compound  symmetry  case  theory  distance from the Pb atom to its nearest neighbour, O (charge +2) [Å]  displacement of the Pb atom from the lattice site (charge +2) [Å]  distance from the Pb atom to its nearest neighbour, O (charge +1) [Å]  displacement of the Pb atom from the lattice site (charge +1) [Å]  distance from the Pb atom to its nearest neighbour, O (charge 0) [Å]  displacement of the Pb atom from the lattice site (charge 0) [Å]
wurtzite BeO  P63mc  Pb on Be's site  DFT (r2SCAN)  1.99  0.05  2.08  0.02  2.17  0.09